Computed values

Formula	Method	Remark	Thermodynamic threshold energy at 0 K [eV]
the gas-phase dissociative electron attachment e⁻ + SbO → Sb + O⁻	PBE0-D3(BJ)//ωB97X-D3(BJ)	not checked against measurements	2.65